DFT results

diamond cubic silicon, Te–vacancy pair (Te_Si–V_Si), q = -1, S = 1/2, approximate Cs symmetry
functional: HSE06
total spin population on the Si atoms: 0.98 electrons
total spin population on the Te atoms: 0.02 electrons